First-principles data

Q: What does r2SCAN+rVV10 give for K2NaSb (Cmcm, #63)?
A: The bulk modulus is 14 GPa.

Q: What does r2SCAN+rVV10 give for Ca5Sb3Cl (P6_3/mcm, #193)?
A: The bulk modulus is 45 GPa.

Q: What does r2SCAN give for LiLaNi (Pnma, #62)?
A: The bulk modulus is 42 GPa.

Task: estimate the r2SCAN result for Y4Al2O (I4/mmm, #139).
Answer: bulk modulus 71 GPa